HSE06 on r2SCAN geometries gives a Ga atom (bonded to 4 O; 3.25 Å from the defect) at interstitial H (charge -1; as a hydroxyl; nearest metals Ga at 2.4 Å, Zn at 2.6 Å, In at 2.6 Å, Ga at 3.0 Å and Ga at 3.1 Å) in a-InGaZnO4 at a low density of 4.75 g/cm³ (remark: such values missed their lab check; a learned potential made the glass; metals trap two of the electrons, and in HSE06 such forms are almost never as stable as charge +1; includes a lasting rearrangement of the glass) a NQCC C_Q for Ga-71 of 29.3 MHz. r2SCAN with semicore states predicts that a Ga atom (bonded to 4 O at 1.82 to 1.85 Å) in amorphous InGaZnO_x (In/Ga/Zn molar ratio 2/1/3) (undefected host, quenched structure no. 2) (remark: such values missed their lab check; a learned potential made the glass; the sign means little, as η is near 1) has a NQCC C_Q for Ga-71 of -8.3 MHz. r2SCAN with semicore states gives a Ga atom (bonded to 4 O at 1.79 to 1.89 Å) in amorphous ternary oxide containing indium and gallium in a mole ratio of 1 to 5 (undefected host, quenched structure no. 2) (remark: such values missed their lab check; a learned potential made the glass) a NQCC C_Q for Ga-71 of -23.4 MHz. LAK on r2SCAN geometries predicts that a Ga atom (bonded to 4 O; to 5 O without the defect; 2.60 Å from the defect) at an O vacancy (charge 0; the missing O was bonded to 1 Ga and 3 Zn; nearest metals Zn at 1.5 Å, Zn at 1.6 Å, Zn at 1.9 Å, Ga at 2.6 Å and Zn at 3.1 Å) in amorphous InGaZnO_x (In/Ga/Zn molar ratio 1/3/6) (remark: such values missed their lab check; a learned potential made the glass; includes a lasting rearrangement of the glass) has a NQCC C_Q for Ga-71 of 26.2 MHz. r²SCAN predicts that a Ga atom (with a share of the trapped electrons; neighbours O at 1.84, 1.94 and 1.95 Å; nearest metal Ga at 2.49 Å; 1.6 Å from the defect) at an O vacancy (charge 0; the missing O was bonded to 3 Ga; nearest metals Ga at 1.6 Å, Ga at 1.6 Å, Ga at 1.9 Å, Ga at 3.4 Å and Ga at 3.5 Å) in Ga2O3 with an amorphous structure (remark: such values missed their lab check; a learned potential made the glass; the sign means little, as η is near 1) has a NQCC C_Q for Ga-71 of -23.8 MHz and an asymmetry η_Q of the quadrupole coupling tensor of 0.94. HSE06 on r2SCAN geometries predicts that a Ga atom (bonded to 4 O; 3.85 Å from the defect) at an O vacancy (charge 0; the missing O was bonded to 1 In and 3 Zn; nearest metals Zn at 1.5 Å, Zn at 1.7 Å, In at 1.9 Å, Zn at 2.5 Å and Zn at 3.6 Å) in amorphous In-Ga-Zn oxide (In:Ga:Zn = 1:1:4) (remark: such values missed their lab check; a learned potential made the glass) has a NQCC C_Q for Ga-71 of -17.0 MHz. r²SCAN predicts that a Ga atom (bonded to 4 O at 1.80 to 1.89 Å) in amorphous In-Ga-Zn oxide (In:Ga:Zn = 2:1:1) (defect-free, quenched sample 5) (remark: such values missed their lab check; a learned potential made the glass) has a NQCC C_Q for Ga-71 of -11.1 MHz and an asymmetry η_Q of the quadrupole coupling tensor of 0.71. LAK on r2SCAN geometries predicts that a Ga atom (bonded to 4 O; 2.93 Å from the defect) at interstitial H (charge -1; as H on metal; nearest metals Ga at 1.6 Å, Zn at 2.0 Å, Ga at 2.6 Å, Ga at 2.9 Å and Ga at 3.0 Å) in amorphous InGaZnO_x (In/Ga/Zn molar ratio 1/3/2) (remark: such values missed their lab check; a learned potential made the glass; usually not the lowest form at this charge) has a NQCC C_Q for Ga-71 of 17.8 MHz. HSE06 on r2SCAN geometries predicts that a Ga atom (bonded to 4 O at 1.84 to 1.97 Å) in amorphous In-Ga-Zn oxide (In:Ga:Zn = 2:1:2) (defect-free, quenched sample 3) (remark: such values missed their lab check; a learned potential made the glass) has a NQCC C_Q for Ga-71 of 28.6 MHz. HSE06 on r2SCAN geometries predicts that a Ga atom (bonded to 4 O at 1.81 to 1.88 Å) in amorphous In-Ga-Zn oxide (In:Ga:Zn = 10:1:1) (defect-free, quenched sample 4) (remark: such values missed their lab check; a learned potential made the glass) has a NQCC C_Q for Ga-71 of 15.0 MHz. r²SCAN predicts that a Ga atom (with a share of the trapped electrons; neighbours O at 1.88, 1.92 and 2.00 Å; nearest metal Ga at 2.41 Å; 2.68 Å from the defect) at interstitial H (charge -1; as a hydroxyl; nearest metals Ga at 2.4 Å, Ga at 2.5 Å, Zn at 2.5 Å, Ga at 2.7 Å and Ga at 2.9 Å) in amorphous ternary oxide containing gallium and zinc in a mole ratio of 1 to 1 (remark: such values missed their lab check; a learned potential made the glass; metals trap two of the electrons, and in HSE06 such forms are almost never as stable as charge +1; includes a lasting rearrangement of the glass) has a NQCC C_Q for Ga-71 of -26.1 MHz and an asymmetry η_Q of the quadrupole coupling tensor of 0.67. r²SCAN predicts that a Ga atom (bonded to 5 O; 3.22 Å from the defect) at an O vacancy (charge 0; the missing O was bonded to 1 In and 2 Ga; nearest metals Ga at 2.0 Å, In at 2.0 Å, Ga at 2.7 Å, Ga at 3.2 Å and In at 3.5 Å) in amorphous In-Ga oxide (In:Ga = 3:1) (remark: such values missed their lab check; a learned potential made the glass) has a NQCC C_Q for Ga-71 of 11.5 MHz and an asymmetry η_Q of the quadrupole coupling tensor of 0.73. LAK on r2SCAN geometries predicts that a Ga atom (bonded to 4 O; to 5 O without the defect; 2.32 Å from the defect) at an O vacancy holding two H (charge +2; as one H on metal and a hydroxyl; the missing O was bonded to 2 Ga and 2 Zn; nearest metals Ga at 1.8 Å, Zn at 2.2 Å, Ga at 2.3 Å, Zn at 2.5 Å and Ga at 3.2 Å) in amorphous ternary oxide containing gallium and zinc in a mole ratio of 5 to 1 (remark: such values missed their lab check; a learned potential made the glass) has a NQCC C_Q for Ga-71 of 26.5 MHz. LAK on r2SCAN geometries gives a Ga atom (bonded to 4 O; 1.87 Å from the defect) at an O vacancy (charge +2; the missing O was bonded to 1 In and 2 Ga; nearest metals Ga at 1.9 Å, In at 2.5 Å, Ga at 2.7 Å, In at 3.4 Å and Ga at 3.5 Å) in amorphous ternary oxide containing indium and gallium in a mole ratio of 1 to 1 (remark: such values missed their lab check; a learned potential made the glass; includes a lasting rearrangement of the glass) a NQCC C_Q for Ga-71 of 16.0 MHz. HSE06 on r2SCAN geometries predicts that a Ga atom (bonded to 5 O; 3.20 Å from the defect) at interstitial H (charge -1; as H on metal; nearest metals Zn at 1.6 Å, Ga at 1.8 Å, In at 3.1 Å, Ga at 3.2 Å and Ga at 3.2 Å) in amorphous InGaZnO_x (In/Ga/Zn molar ratio 1/2/1) (remark: such values missed their lab check; a learned potential made the glass; usually not the lowest form at this charge) has a NQCC C_Q for Ga-71 of 13.7 MHz. LAK on r2SCAN geometries gives a Ga atom (bonded to 4 O; 3.91 Å from the defect) at an O vacancy (charge +2; the missing O was bonded to 2 Ga and 2 Zn; nearest metals Ga at 2.1 Å, Zn at 2.4 Å, Zn at 2.8 Å, Ga at 3.0 Å and Zn at 3.4 Å) in amorphous ternary oxide containing gallium and zinc in a mole ratio of 1 to 2 (remark: such values missed their lab check; a learned potential made the glass; includes a lasting rearrangement of the glass) a NQCC C_Q for Ga-71 of 23.8 MHz. HSE06 on r2SCAN geometries gives a Ga atom (bonded to 4 O; 3.25 Å from the defect) at an O vacancy (charge 0; the missing O was bonded to 1 In, 1 Ga and 2 Zn; nearest metals Ga at 1.7 Å, Zn at 1.9 Å, Zn at 2.0 Å, In at 2.9 Å and Ga at 3.2 Å) in amorphous InGaZnO_x (In/Ga/Zn molar ratio 4/2/3) (remark: such values missed their lab check; a learned potential made the glass) a NQCC C_Q for Ga-71 of 21.8 MHz. HSE06 on r2SCAN geometries gives a Ga atom (bonded to 4 O; 3.59 Å from the defect) at interstitial H (charge -1; as a hydroxyl; nearest metals Zn at 2.4 Å, Ga at 2.5 Å, In at 2.5 Å, In at 3.0 Å and Ga at 3.2 Å) in amorphous InGaZnO_x (In/Ga/Zn molar ratio 2/2/1) (remark: such values missed their lab check; a learned potential made the glass; it may ionize in a larger cell; metals trap two of the electrons, and in HSE06 such forms are almost never as stable as charge +1) a NQCC C_Q for Ga-71 of 11.2 MHz. r²SCAN predicts that a Ga atom (bonded to 4 O; 3.86 Å from the defect) at an O vacancy holding one H (charge -1; as H on metal; the missing O was bonded to 3 In and 1 Ga; nearest metals Ga at 1.4 Å, In at 2.0 Å, In at 2.5 Å, In at 3.6 Å and Ga at 3.9 Å) in amorphous In-Ga-Zn oxide (In:Ga:Zn = 3:1:1) (remark: such values missed their lab check; a learned potential made the glass; metals trap two of the electrons, and in HSE06 such forms are almost never as stable as charge +1) has a NQCC C_Q for Ga-71 of 9.3 MHz and an asymmetry η_Q of the quadrupole coupling tensor of 0.56.